First-principles data

GGA-PBE predicts that Hf2ZrS6 [P-3m1] (+0.75% uniaxial strain along [1-100]) has a theoretical minimum direct energy gap of 1.418 eV.